Computed values

| formula | space group | system | functional | volume [Å³/atom] |
|---|---|---|---|---|
| SrCoPdO6 | P-31m | -1% uniaxial strain along [0001] | GGA-PBEsol | 12.8 |
| Cd2WNbN4 | P-6m2 | at 10 GPa | TPSS | 11.4 |